Calculated properties

Task: estimate the LAK on r2SCAN geometries result for an O atom (bonded to 2 In, 1 Ga and 1 Zn; 3.59 Å from the defect) at an O vacancy holding one H (charge +1; as H on metal; the missing O was bonded to 2 In and 1 Zn; nearest metals In at 2.1 Å, In at 2.1 Å, Zn at 2.3 Å, Ga at 2.9 Å and Zn at 3.1 Å) in amorphous InGaZnO4 (a-InGaZnO4) (remark: such values missed their lab check; a learned potential made the glass; the structure isn't a minimum in HSE06).
Answer: nuclear quadrupole coupling constant C_Q of ¹⁷O -2.72 MHz